According to LAK, orthorhombic CuPb2P3 in Imm2, #44 (remark: doubtful: it includes the strain energy of another functional's geometry) has a formation energy of 0.1 eV/atom. According to mBEEF, rhombohedral Ba2SbBr in R-3m, #166 has a formation energy of -1.8 eV/atom. According to PET-OMat-S (machine-learned potential), trigonal ordered Ge0.4375Si0.5625 in P3m1, #156 has a formation energy of 0.0 eV/atom. At the WC level, tetragonal Mg2HfRh4In in P4/mmm, #123 (remark: doubtful: it includes the strain energy of another functional's geometry) shows a formation energy of -0.7 eV/atom. According to r²SCAN+rVV10, orthorhombic IrPtSi2 in Pmc21, #26 has a formation energy of -0.8 eV/atom. At the PET-MAD-S 1.6 (machine-learned potential) level, monoclinic RbKPdBr2Cl2 in P2/m, #10 shows a formation energy of -1.6 eV/atom. According to DFT (r2SCAN), monoclinic YFeOSe2 in C2/m, #12 (remark: doubtful) has a formation energy of -1.8 eV/atom. At the DFT (PBEsol) level, orthorhombic ordered Ba0.5Sr0.25Ca0.25 in Cmm2, #35 shows a formation energy of 0.0 eV/atom.